* monoclinic Ga₂AgCuBr₈ in C2: r2SCAN mean bond length at the Cu site for 4-fold coordination 2.452 angstrom, mean bond length at the Ag site for 4-fold coordination 2.697 angstrom
* Pr2CoCu3B4 in C222: PBEsol mean bond length at the Cu site for 4-fold coordination 2.118 angstrom